Relaxed structures from a DFT study of the aqueous equilibrium [NbO(C2O4)(OH)(H2O)2] + C2H2O4 ⇌ [NbO(C2HO4)(C2O4)(H2O)2] + H2O; ligand, in any protonation state: oxalate

They can include metastable forms and fragments. Learned potentials proposed many of the starting structures.

A dissolved species (4 C, 5 H, 1 Nb and 11 O atoms, singlet), relaxed in B3LYP-D4 in a continuum of water:
21
pbc="F F F"
Nb -0.313 0.019 -0.94
O -0.167 -0.369 1.428
C 0.887 -0.899 1.763
O 1.198 -1.129 3.001
C 1.896 -1.315 0.663
O 1.465 -1.058 -0.522
O 2.953 -1.837 0.975
O 1.168 1.454 -0.592
C 0.879 2.696 -0.344
O 1.68 3.592 -0.147
C -0.653 2.923 -0.326
O -1.292 1.814 -0.564
O -1.163 4.006 -0.114
O -0.787 -2.186 -0.967
O -2.457 -0.341 -0.619
O -0.23 0.066 -2.643
H 2.08 -1.555 3.061
H -1.446 -2.484 -1.619
H -0.004 -2.748 -1.096
H -2.942 0.447 -0.315
H -2.752 -1.098 -0.082

A dissolved species (4 C, 7 H, 1 Nb and 12 O atoms, singlet), relaxed in B3LYP-D4 in a continuum of water:
24
pbc="F F F"
Nb -0.147 1.146 0.151
O -0.015 -4.163 -0.485
C -0.304 -2.99 -0.49
O -1.514 -2.518 -0.188
C 0.72 -1.876 -0.867
O 0.266 -0.685 -0.914
O 1.869 -2.234 -1.102
O 1.87 1.637 0.356
C 2.607 1.145 1.307
O 3.79 1.374 1.484
C 1.785 0.203 2.219
O 0.545 0.139 1.835
O 2.27 -0.388 3.167
O -0.838 2.547 0.864
O -1.832 -0.03 0.995
O 0.588 2.145 -1.677
O -1.736 1.171 -1.438
H -2.119 -3.251 0.043
H -1.845 -0.951 0.647
H -2.721 0.335 0.855
H -0.063 2.624 -2.218
H 1.37 2.713 -1.566
H -2.567 1.608 -1.185
H -1.978 0.299 -1.797

A dissolved species (4 C, 5 H, 1 Nb and 11 O atoms, singlet), relaxed in B3LYP-D4 in a continuum of water:
21
pbc="F F F"
Nb 0.26 0.292 0.07
O 1.14 -1.182 -1.03
C 0.634 -2.39 -1.06
O 1.128 -3.352 -1.606
C -0.729 -2.449 -0.308
O -1.037 -1.287 0.209
O -1.398 -3.457 -0.246
O -1.39 1.457 -0.176
C -1.619 2.128 -1.279
O -2.594 2.808 -1.506
C -0.448 1.943 -2.276
O 0.431 1.103 -1.79
O -0.382 2.504 -3.347
O -0.575 0.541 2.109
O 1.583 1.431 0.71
O 1.337 -1.133 1.53
H 2.135 1.468 1.51
H 1.276 -0.844 2.457
H -1.483 0.213 2.239
H 2.285 -1.248 1.344
H -0.558 1.454 2.449

A dissolved species (4 C, 5 H, 1 Nb and 11 O atoms, singlet), relaxed in B3LYP-D4 in a continuum of water:
21
pbc="F F F"
Nb 1.486 -0.512 -0.226
O -0.215 1.181 -0.538
C -0.224 1.635 -1.677
O -1.015 2.567 -2.116
C 0.784 1.074 -2.711
O 1.532 0.152 -2.196
O 0.825 1.49 -3.853
O -2.699 -0.559 2.879
C -1.809 -0.838 1.954
O -2.127 -1.254 0.858
C -0.338 -0.593 2.405
O 0.573 -0.85 1.536
O -0.152 -0.207 3.547
O 2.59 0.908 0.401
O -0.28 -1.643 -1.034
O 2.548 -1.847 -0.393
H -1.625 2.88 -1.417
H -1.041 -1.603 -0.397
H -0.124 -2.58 -1.239
H 3.551 0.844 0.527
H -2.241 -0.248 3.69

A dissolved species with 12 outer waters (4 C, 29 H, 1 Nb and 23 O atoms, singlet), relaxed in B3LYP-D4 in a continuum of water:
57
pbc="F F F"
Nb 0.546 0.245 -0.682
O 1.726 0.371 1.349
C 2.832 -0.179 1.372
O 3.573 -0.185 2.417
C 3.282 -0.869 0.05
O 2.407 -0.766 -0.877
O 4.365 -1.44 -0.047
O 1.996 1.668 -1.308
C 1.783 2.942 -1.253
O 2.541 3.819 -1.634
C 0.404 3.247 -0.625
O -0.237 2.173 -0.327
O -0.009 4.389 -0.439
O 0.25 -1.885 -0.246
O -1.092 0.102 0.615
O -0.109 0.033 -2.262
H 4.488 -0.693 2.363
H -0.679 -2.242 -0.365
H 0.836 -2.528 -0.759
H -1.827 0.807 0.659
H -1.419 -0.692 1.148
O -2.216 -1.821 1.97
H -2.475 -2.323 1.169
H -3.008 -1.298 2.253
O -2.732 -0.906 -2.515
H -1.816 -0.553 -2.556
H -2.937 -1.2 -3.416
O -2.229 -2.807 -0.616
H -2.525 -2.205 -1.344
H -2.273 -3.706 -0.976
O 1.546 -3.701 -1.613
H 2.505 -3.561 -1.825
H 1.508 -4.549 -1.146
O -3.13 1.677 0.79
H -2.922 2.643 0.865
H -3.596 1.554 -0.078
O 1.335 6.848 -0.799
H 0.7 7.47 -0.414
H 0.907 5.971 -0.703
O -2.43 4.315 1.003
H -1.61 4.406 0.468
H -3.062 4.933 0.603
O 5.792 -1.375 2.333
H 5.703 -1.731 1.428
H 5.81 -2.149 2.92
O -4.299 1.183 -1.608
H -3.785 0.419 -1.964
H -5.208 0.859 -1.524
O 4.168 -3.203 -2.211
H 4.383 -2.579 -1.483
H 4.758 -3.961 -2.08
O -4.167 -0.046 2.669
H -5.087 -0.251 2.44
H -3.888 0.649 2.025
O 0.466 -2.585 2.547
H -0.485 -2.378 2.622
H 0.643 -2.353 1.616

A dissolved species with 12 outer waters (4 C, 29 H, 1 Nb and 23 O atoms, singlet), relaxed in B3LYP-D4 in a continuum of water:
57
pbc="F F F"
Nb 0.814 -0.537 0.789
O 1.07 -1.675 2.78
C 2.024 -2.463 2.853
O 2.253 -3.159 3.901
C 2.938 -2.556 1.589
O 2.536 -1.785 0.647
O 3.916 -3.291 1.549
O 2.49 0.561 1.468
C 2.372 1.731 2.01
O 3.285 2.441 2.397
C 0.889 2.148 2.11
O 0.1 1.211 1.692
O 0.534 3.244 2.523
O 0.223 -2.557 0.129
O -1.293 -0.708 1.108
O 0.888 0.034 -0.842
H 3.077 -3.815 3.881
H -0.713 -2.709 -0.148
H 0.779 -2.903 -0.644
H -1.855 0.13 1.158
H -1.824 -1.345 0.555
O -1.434 -0.613 -2.476
H -1.207 -0.715 -3.412
H -0.593 -0.402 -2.024
O 1.479 -3.431 -1.991
H 1.74 -2.623 -2.504
H 2.31 -3.893 -1.801
O 4.233 -4.704 3.891
H 4.484 -4.523 2.962
H 3.971 -5.639 3.917
O -1.571 3.605 -1.597
H -2.207 2.864 -1.705
H -1.582 3.78 -0.629
O 2.17 -1.037 -3.104
H 1.879 -0.603 -2.278
H 1.678 -0.538 -3.796
O 0.796 0.783 -4.733
H -0.099 0.569 -5.037
H 0.67 1.407 -3.974
O -1.894 3.856 1.202
H -2.328 2.971 1.219
H -1.07 3.726 1.718
O 0.728 2.36 -2.473
H 0.835 1.616 -1.849
H -0.084 2.83 -2.159
O -2.326 -2.389 -0.641
H -3.154 -2.887 -0.706
H -2.202 -1.868 -1.47
O -3.189 1.331 -1.701
H -4.037 1.249 -2.163
H -2.607 0.616 -2.06
O -2.967 1.308 0.993
H -3.168 1.292 0.02
H -3.8 1.099 1.444
O -3.495 5.831 2.27
H -2.918 5.109 1.922
H -3.545 5.666 3.223
